When Al–Cl bond scission on Al-terminated NiAl(100) (*Al(CH3CH(CH2)CH3)Cl2 → *Al(CH3CH(CH2)CH3)Cl + *Cl) is calculated with harmonic transition-state theory on r2SCAN+rVV10//rev-vdW-DF2 (remark: the same calculation in rev-vdW-DF2 missed its lab check on barriers), the log10 of the forward rate constant in s⁻¹ (200 °C) is 10.1, the log10 of the forward rate constant in s⁻¹ (300 °C) is 10.6, the log10 of the forward rate constant in s⁻¹ (400 °C) is 11.0, the log10 of the backward rate constant in s⁻¹ (300 °C, per site at unit coverages) is 10.6 and the log10 of the reaction probability per collision from the gas (300 °C) is 0.0. We ran harmonic transition-state theory on optB88-vdW//rev-vdW-DF2 on the reaction Rh(EtCp)(chd)* → Rh(chd)* + (EtCp)* on Rh(111) precovered with 1.3 (EtCp) per nm² (1.57 nm² cell, chd: 1,3-cyclohexadiene) (remark: the same calculation in rev-vdW-DF2 missed its lab check on clean surfaces' barriers; the path may rise further; only an estimate, as no saddle converged; may be too fast, as any rise to the separated fragments isn't counted) and found that its log10 of the forward rate constant in s⁻¹ (200 °C) is 6.7, its log10 of the forward rate constant in s⁻¹ (300 °C) is 7.6 and its log10 of the forward rate constant in s⁻¹ (400 °C) is 8.3.